First-principles data

HSE06-D3(BJ)//r2SCAN+rVV10 predicts that the etch reaction ZrO2(s) + 4 iPrOH(g) → Zr(OiPr)4(g) + 2 H2O(g) of solid ZrO2 (P21/c) (remark: only r2SCAN+rVV10 has a lab check's verdict; the last uptake includes an O atom's return to its site) has an overall ΔE per removed atom of 1.74 eV.

HSE06-D3(BJ)//r2SCAN+rVV10 predicts that the reaction Al(OH)3* → Al vacancy + Al(OH)3(g) at a top Al atom (originally bonded to 3 F and 3 O) on surface-fluorinated α-Al2O3(0001), 10.2 F nm⁻² (rebuilt surface, 1.37 nm² simulation cell) (remark: not checked against measurements; a state may be metastable; the surface has many rebuilt forms, and lower ones may exist) has an etch product desorption energy of 6.22 eV.